With PBE, we obtain for the (1 1 0) surface plane of orthorhombic ZrTiSi4 (F222, no. 22) (4.3 Å film) a surface formation energy of 1.74 J m-2. With LAK, we obtain for the (10-10) surface of Li2ZrF6 (P-31m) (12.9 Å film) (remark: doubtful: it includes the strain energy of another functional's geometry) a surface formation energy of 0.45 J m-2. With PBEsol, we obtain for the (1 1 0) surface plane of copper (5.0 Å film) a surface formation energy of 1.89 J m-2. In experiments on Cu (Fm-3m), the mean surface energy is 1.725 J/m² (crystal-vapor). Calculations on the (11-20) surface plane of trigonal Zn2SSe (P3m1, no. 156) (7.8 Å film) with r2SCAN+D3(BJ) yield a surface formation energy of 0.55 J m-2. With CHGNet 0.3.0 (machine-learned potential), we obtain for the (100) surface of ZrO2 (P42/nmc) (3.6 Å film) a surface formation energy of 0.65 J m-2. Experimentally, ZrO2 (tetragonal, P42/nmc) has a mean surface energy of 0.9 J/m² (powder, nanostructure, surface enthalpy, nanocrystalline, area from XRD crystallite size, oxide melt solution calorimetry). Calculations on the (10-10) surface of LiC6 (P6/mmm) (14.9 Å film) with optB88-vdW (remark: doubtful: it includes the strain energy of another functional's geometry) yield a surface formation energy of 3.92 J m-2. With PBEsol, we obtain for the (1 0 0) surface plane of tetragonal MgHg4Te5 (I-4m2, no. 119) (4.6 Å film) a surface formation energy of 0.18 J m-2. Calculations on the (1 1 1) surface plane of L12 Cu3Au (8.8 Å film) with r²SCAN (remark: doubtful: it includes the strain energy of another functional's geometry) yield a surface formation energy of 1.27 J m-2.